Calculated properties

triclinic Ca₈Al₃ (space group P1̄), (001) facet, outermost layer 3 Ca, subsurface Al and, on the other side, outermost layer 2 Ca, subsurface Ca; DFT (r2SCAN); average surface formation energy: 0.61 J m-2; isotropic part of the mean tensile surface stress: 0.8 N/m
CaPtSi (space group P21/c), neutral Pt vacancy, Pt-rich; DFT (r2SCAN); ΔE_f without atomic relaxation: 3.09 eV; change in net magnetisation: 0.0 μB
monoclinic Ba(N₃)Cl (space group P2₁/m), (011) facet, outermost layer 3 N, subsurface Cl; DFT (r2SCAN); shift of the outer N atoms toward the vacuum, relative to the slab midplane: -0.18 angstrom
orthorhombic Sr₂MgN₂ (space group Ibam), (101) facet, outermost layer Sr, subsurface N, from the bulk band edges; DFT (r2SCAN); E_vac − E_CBM: 0.93 eV
cubic Zn₄P₆N₁₂S (space group I4̄3m), point defect N_S; r²SCAN with HSE06 band edges; E_ZPL (electron capture, initial charge 0): 4.48 eV; E_rel (e⁻ capture at q = 0): 2.07 eV; average phonon energy for electron capture in charge state 0: 26 meV; lower bound on the HR factor for electron capture at charge 0: 79.7; configuration-coordinate crossing-point barrier for electron capture by the 0 charge state: 0.70 eV; emission maximum assuming radiative electron capture by a center of charge 0: 2.41 eV
tetragonal AgCuAl₂Se₄ (space group I4̄2m), (103) facet, outermost layer half a plane of Ag, subsurface Se, from the bulk band edges; hybrid DFT (HSE06); ionization energy: 5.69 eV
trigonal BiFeIrO₆ (space group P3̄1c); DFT (r2SCAN); magnetisation μ_0M: 0.11 T; degree of spin polarisation at the Fermi energy: -96 %
monoclinic soda ash, (001) facet, outermost layer half a plane of Na, subsurface 2 O, from the bulk band edges; DFT (r2SCAN); E_vac − E_CBM: -0.84 eV